First-principles data

r2SCAN+rVV10 run on TiCl4 adsorbed on bare monoclinic HfO2(-111), coverage 0.76 per nm², intact (remark: not checked against measurements) finished: adsorption energy (negative if bound) = -3.10 eV
a collision-limit estimate on PBE0-D3(BJ) run on the gas-phase reaction Se(OEt)2 → Se(OEt) + OEt (remark: not checked against measurements) finished: log10 of an upper bound on the high-pressure rate constant in s⁻¹ (200 °C) = -4.6, log10 of an upper bound on the high-pressure rate constant in s⁻¹ (300 °C) = -0.3, log10 of an upper bound on the high-pressure rate constant in s⁻¹ (400 °C) = 2.8
DD-PBE0 run on N-for-O substitution in amorphous In-Zn oxide with 2 In to every 1 Zn, oxygen position formerly bound to indium at 2.11, 2.14 and 2.16 Å and zinc at 2.39 Å, Fermi level at the bottom of the conduction band, relative to half a molecule each of N2 and O2 (remark: a learned potential made the glass; not checked against measurements, and a related check on crystals missed; one site in one model) finished: formation energy (charge +1) = 5.33 eV, formation energy (charge -1) = 4.70 eV
r2SCAN+rVV10 run on O/RuAl(110) with 8.0 O atoms nm⁻² adsorbed on the originally clean surface, removal of one surface atom as AlO(g), lateral cell area of 1.00 nm² (remark: not checked against measurements; a rebuilt layer, which a real surface needn't reach; an upper bound; r2SCAN+rVV10's magnetism here may be an artefact) finished: removal energy (at the easiest site found, with any ligands taken from the surface) = 8.23 eV
r2SCAN + T-matrix and Boltzmann transport run on AlAs (aluminum arsenide), Zn interstitial defect (Zn_i), defects of charge +2 at 1 × 10²⁰ cm⁻³, no scattering by free electrons or holes (remark: this method missed its lab check on dopants that give free carriers; the defect's scattering is probably a little low) finished: lattice thermal conductivity at 300 K (with only the defect's force-constant change, as if it had no mass) = 54.0 W/(m K)
r2SCAN+rVV10//rev-vdW-DF2 run on the reaction cyclo[CCH(O)CH2CH2CCHCHCH]* → CCHCHCHCCH2CH2CHO* on Rh(111) (remark: not checked against measurements; the slab's lower magnetic state isn't used) finished: reaction energy (each species adsorbed separately) = -0.18 eV
r2SCAN+rVV10 run on S substituting for Al at the coincidence interface of NiAl(110) with two sheets of graphene, one solute atom per 1.04 nm², matched at 9:20 surface cells, rotated by 30°, graphene strained by 0.8% and -1.2% (remark: not checked against measurements; an idealized interface, with no sites tried inside the graphene) finished: segregation energy from a substitutional site in bulk NiAl (negative if bound) (most stable site) = -2.03 eV
HSE run on diamond (carbon), substitutional Y atom (Y_C) (remark: not converged with the cell's size; not checked against measurements) finished: zero phonon line (electron capture at charge 0) = 2.94 eV, relaxation energy (electron capture at charge 0) = 0.35 eV, mean phonon energy (electron capture at charge 0) = 71 meV, lower bound on the Huang Rhys factor (electron capture at charge 0) = 5.0, classical barrier to nonradiative capture (electron capture at charge 0) = 4.72 eV, emission peak if radiative (electron capture at charge 0) = 2.58 eV
r2SCAN on r2SCAN+rVV10 geometries run on bare, unpassivated NiSi(010) (space group No. 62, Pnma setting, b shortest), surface Si atom (bonded to 4 Ni and Si, and to O of the adsorbate; 0.2 Å above the adsorbate-free surface's top heavy atom) beside intact adsorbed OH, at a coverage of 0.89/nm² (remark: the thin slab distorts; the surface is metastable, as it has a lower form) finished: Bader charge of Si (ground state) = 1.11 e, Bader charge of Si (with the core hole, counting its charge) = 0.44 e
transition-state theory on r2SCAN+rVV10 run on clean cobalt (0001) surface, reaction CoCp2 → C10H9Co* + H* (by C-H scission; CoCp2 = bis(cyclopentadienyl)cobalt) at a full inhibitor layer of (dimethylamino)trimethylsilane (bound by SiMe3(NMe2) → SiC5H14N* + ½ H2; 2.0 per nm²), in-plane cell area 1.47 nm², pressure of the gas 10 Pa (remark: not checked against measurements; its electronic state is in doubt; the inhibitors move aside, over an unknown barrier; with estimated vibrations) finished: log10 of the reverse rate constant in s⁻¹ (250 °C) = 5.0
r2SCAN+rVV10 run on Cr/1H-MoSe2 free-standing monolayer with a four-Se vacancy cluster made of two adjacent empty columns (one Cr atom), at its adsorption site finished: Bader charge of Cr = 0.78 e, Hirshfeld moment of Cr = 3.78 μB, net spin moment = 4 μB, shortest Cr-Se distance = 2.54 Å, shortest Cr-Mo distance = 2.59 Å
HISS run on V_O near the SiO2/Si(001) interface, model 3, site in the amorphous SiO2 film, 2.7 Å off interface 1, CN = 2 (Si) (remark: one site in one model; one charge is only metastable; the same calculation in HSE06 missed its lab check) finished: transition level above valence band of Si (+1/0) = -3.16 eV
r²SCAN run on amorphous InGaZnO4 cooled from the melt at 270 K/ps, O atom (bonded to 3 In and 1 Zn; 2.57 Å from the defect) at interstitial H (charge -1; as H on metal; nearest metals Ga at 1.5 Å, Zn at 2.5 Å, In at 2.6 Å, Zn at 2.9 Å and In at 3.3 Å) (remark: such values missed their lab check; a learned potential made the glass; usually not the lowest form at this charge; the sign means little, as η is near 1) finished: quadrupole coupling C_Q of ¹⁷O = -2.78 MHz, field-gradient asymmetry η = 0.98
optB88-vdW//rev-vdW-DF2 run on Al(C2H5)3 + CoCl2 → Al(C2H5)3Cl + CoCl reaction with all species adsorbed on Al/Co-terminated CoAl(110) (remark: this method puts whole depositions too far uphill; the program warned about an electronic state) finished: reaction energy (each species adsorbed separately) = -0.04 eV
r²SCAN run on TaC (tantalum carbide) (Fm-3m), (1 1 1) surface plane, topmost C atom on the C-terminated side of a relaxed 15.5 Å thick (1×1) slab, other side Ta-terminated, cleaved between planes 1.29 Å apart finished: outward displacement from the bulk site = -0.19 Å, lateral displacement from the bulk site = 0.00 Å, Bader charge = -1.28 e, shortest C-Ta distance = 2.051 Å
HSE06 on r2SCAN geometries run on amorphous Ga2O3, Ga atom (bonded to 4 O; 3.16 Å from the defect) at an O vacancy holding one H (charge -1; as H on metal; the missing O was bonded to 3 Ga; nearest metals Ga at 1.7 Å, Ga at 1.9 Å, Ga at 2.3 Å, Ga at 3.4 Å and Ga at 3.6 Å) (remark: such values missed their lab check; a learned potential made the glass; metals trap two of the electrons, and in HSE06 such forms are almost never as stable as charge +1; the sign means little, as η is near 1) finished: quadrupole coupling C_Q of ⁷¹Ga = -17.8 MHz